DFT results

According to HSE06, a slab model of the (111) surface of Ti6In2N (thickness ≈ 10 Å, indices referred to the ordered cell) has a calculated VBM–CBM gap of 0.00 eV.
According to HSE06+D3(BJ), a sheet of Hf3Se2 (I4/mmm) (1 layer) has a calculated VBM–CBM gap of 0.00 eV.
At the HISS level, the (10-11) ScTi3In3 surface (No. 176) (thickness t = 7.8 Å) shows a calculated VBM–CBM gap of 0.00 eV.
At the r2SCAN level, Mn2PtCu (No. 22) (remark: not the ground state) shows a calculated VBM–CBM gap of 0.00 eV.
At the HSE06 level, TiPt5P (No. 123) shows a calculated VBM–CBM gap of 0.00 eV.
According to HSE06, Sr2AgAuBi2 (No. 115) has a calculated VBM–CBM gap of 0.00 eV.
At the HISS level, the (11-20) Ge2HfTiO6 surface (No. 160) (thickness t = 5.6 Å) shows a calculated VBM–CBM gap of 4.30 eV.
At the HSE06 level, Ag2In2TeSe3 (No. 5) shows a calculated VBM–CBM gap of 0.96 eV.
According to HSE06+D3, AlIn3Se10 (No. 1) has a calculated VBM–CBM gap of 2.14 eV.
At the HSE06 level, the (100) La2TaN3O surface (No. 71) (thickness t = 7.9 Å) shows a calculated VBM–CBM gap of 1.95 eV.
According to r2SCAN+SOC, RbKN4 (C2/m) has a calculated VBM–CBM gap of 0.00 eV.
At the HSE06 level, the (001) surface of Ti4C2O (C2/m) (13.9 Å film) shows a calculated VBM–CBM gap of 0.00 eV.
According to PBEsol, the (110) Ba3Mg2 surface (No. 123) (thickness t = 12.1 Å) has a calculated VBM–CBM gap of 0.00 eV.
At the HSE06 level, the (001) Mo2IrNiGe2 surface (No. 115) (thickness t = 18.9 Å) shows a calculated VBM–CBM gap of 0.00 eV.
At the HSE06@PBE level, the (010) KCNSe surface (No. 57) (thickness t = 13.4 Å) shows a calculated VBM–CBM gap of 4.65 eV.
At the HSE06 level, WSnS4 (No. 1) shows a calculated VBM–CBM gap of 0.00 eV.